Simulation summary

Q: What does MACE-MPA-0 (machine-learned potential) give for rhombohedral Ni3Tl2SeS (space group #160)?
A: The shear modulus (Hill average) is 17.29 GPa, the Young's modulus (Hill average) is 44.00 GPa, the elastic constant C11 is 70.54 GPa, the elastic constant C12 is 33.02 GPa, the elastic constant C13 is 20.48 GPa and the elastic constant C33 is 31.95 GPa.

Task: estimate the SevenNet-0 (machine-learned potential) result for orthorhombic YAg (space group #63).
Answer: shear modulus (Hill average) 15.51 GPa, Young's modulus (Hill average) 43.12 GPa, Poisson's ratio (Hill average) 0.390, longitudinal speed of sound in a polycrystal 3.610 km/s, transverse speed of sound in a polycrystal 1.535 km/s and elastic Debye temperature 177.1 K

Q: What does EAM (force field) give for monoclinic Fe2Co7Pt3 (space group #8)?
A: The shear modulus (Hill average) is 48.77 GPa, the Young's modulus (Hill average) is 134.5 GPa, the Poisson's ratio (Hill average) is 0.379, the longitudinal speed of sound in a polycrystal is 4.405 km/s, the transverse speed of sound in a polycrystal is 1.943 km/s and the elastic Debye temperature is 286.1 K.

Task: estimate the PET-OMat-S (machine-learned potential) result for tetragonal Pd2Co3Pt2Ni (space group #119).
Answer: shear modulus (Hill average) 87.91 GPa, Young's modulus (Hill average) 223.3 GPa, elastic constant C11 243.7 GPa, elastic constant C12 128.8 GPa, elastic constant C13 120.7 GPa and elastic constant C33 230.1 GPa

Task: estimate the PET-OMAD-S (machine-learned potential) result for monoclinic Bi2InS4Cl (space group #12).
Answer: shear modulus (Hill average) 27.51 GPa, Young's modulus (Hill average) 70.00 GPa, Poisson's ratio (Hill average) 0.272, longitudinal speed of sound in a polycrystal 3.711 km/s, transverse speed of sound in a polycrystal 2.076 km/s and elastic Debye temperature 243.2 K

Task: estimate the PET-OMat-S (machine-learned potential) result for orthorhombic Li2MgCl4 (space group #65).
Answer: shear modulus (Hill average) 13.71 GPa, Young's modulus (Hill average) 34.56 GPa, Poisson's ratio (Hill average) 0.261, longitudinal speed of sound in a polycrystal 4.456 km/s, transverse speed of sound in a polycrystal 2.536 km/s and elastic Debye temperature 309.0 K

Q: What does DFT-r2SCAN give for antiperovskite Sr3SnO (space group #221)?
A: The shear modulus (Hill average) is 39.42 GPa, the Young's modulus (Hill average) is 93.11 GPa, the elastic constant C11 is 96.14 GPa, the elastic constant C12 is 24.93 GPa, the elastic constant C44 is 42.19 GPa and the Poisson's ratio (Hill average) is 0.181.

Task: estimate the PET-OMat-S (machine-learned potential) result for tetragonal Ru2CoAl3 (space group #123).
Answer: shear modulus (Hill average) 99.40 GPa, Young's modulus (Hill average) 252.9 GPa, elastic constant C11 276.1 GPa, elastic constant C12 130.1 GPa, elastic constant C13 138.8 GPa and elastic constant C33 298.9 GPa